DFT results

Task: estimate the HSE06-D3(BJ)//r2SCAN+rVV10 result for the reaction SiH2Cl* → SiH2* + Cl* (decomposition of an adsorbed fragment; the group's Cl moves to a surface Ge atom that is three or more bonds from its site, and its Si atom bonds to a surface Ge atom that is two bonds from its site) at the two atoms of one dimer (Ge-SiH2Cl and Ge-Cl) on otherwise bare Si(001)-2×1 with a single-atomic-layer Ge termination (2.36 nm² simulation cell) (remark: not checked against measurements; the reference surface relaxed to a lower form).
Answer: ΔE_rxn, product at the best site found -0.01 eV

Task: estimate the RPBE//rev-vdW-DF2 result for adsorbed cyclic CCHCHCHCH on the RuAl(110) surface exposing both Al and Ru (remark: the same calculation in rev-vdW-DF2 missed its lab check).
Answer: E_f (vs. CH4(g), H2(g)) 6.48 eV